When Zr2Al (phase not stated) is measured, the density is 5.654 g/cm³ (X-ray density). GGA-PBEsol predicts that Ni2In-type Zr2Al has a density of 5.81 g/cm³, an energy above competing phases of 22 meV/atom and a states at Fermi level of 0.89 per eV per atom.

r²SCAN+rVV10 gives Li3LaAt6 in C2/m a density of 6.35 g/cm³ and an energy above competing phases of 28 meV/atom.

r²SCAN+rVV10 predicts that Ga3N2O2F11 in C2/c has a density of 3.75 g/cm³, an energy above competing phases of -12 meV/atom and a cohesive energy of 4.04 eV/atom.

r²SCAN+rVV10 gives TlBiSb in P-6m2 a density of 9.88 g/cm³, an energy above competing phases of 65 meV/atom, a cohesive energy of 2.50 eV/atom and a states at Fermi level of 0.45 per eV per atom.

r²SCAN gives ZrAuTl in F-43m a density of 11.83 g/cm³, an energy above competing phases of 42 meV/atom and a cohesive energy of 4.09 eV/atom.

r²SCAN+rVV10 gives LiBe5NOF12 in P1 a density of 2.23 g/cm³, an energy above competing phases of 22 meV/atom and a cohesive energy of 4.99 eV/atom.

GGA-PBEsol gives Ti5Pt3 in P6_3/mcm a density of 10.72 g/cm³, an energy above competing phases of 49 meV/atom and a states at Fermi level of 0.98 per eV per atom.

r²SCAN+rVV10 predicts that Rb4Cd7In3Sb13 in R3m has a density of 5.70 g/cm³, an energy above competing phases of -16 meV/atom and a cohesive energy of 2.42 eV/atom.

r²SCAN gives RhGa5 in I4/mcm a density of 7.49 g/cm³, an energy above competing phases of 1 meV/atom, a cohesive energy of 3.59 eV/atom and a states at Fermi level of 0.37 per eV per atom.

r²SCAN gives Cr4TiMoN6 in Pmmn a density of 6.58 g/cm³, an energy above competing phases of 22 meV/atom, a cohesive energy of 5.38 eV/atom and a states at Fermi level of 0.05 per eV per atom.

r²SCAN gives MnAg2 in I4/mmm a density of 8.96 g/cm³, an energy above competing phases of 49 meV/atom, a cohesive energy of 2.96 eV/atom and a states at Fermi level of 0.37 per eV per atom.

r²SCAN+rVV10 gives BaSr3Zn4Sn19 in R3 a density of 5.88 g/cm³, an energy above competing phases of 57 meV/atom and a cohesive energy of 3.24 eV/atom.

r²SCAN gives Pb2In2S5 in C2/m a density of 5.83 g/cm³, an energy above competing phases of 36 meV/atom and a cohesive energy of 3.49 eV/atom.

Experiment gives NH4F (P63mc) a density of 1.009 g/cm³ (solid, 298 K). optB86b-vdW predicts that NH4F in P63mc has a density of 1.00 g/cm³ and an energy above competing phases of -26 meV/atom.

Experimentally, PbSc2S4 (orthorhombic) has a density of 4.711 g/cm³ (X-ray density). r²SCAN predicts that PbSc2S4 in Pnma has a density of 4.65 g/cm³, an energy above competing phases of -5 meV/atom and a cohesive energy of 5.01 eV/atom.

r²SCAN+rVV10 predicts that BiSb3I2 in C2/m has a density of 6.27 g/cm³, an energy above competing phases of 43 meV/atom, a cohesive energy of 2.49 eV/atom and a states at Fermi level of 0.03 per eV per atom.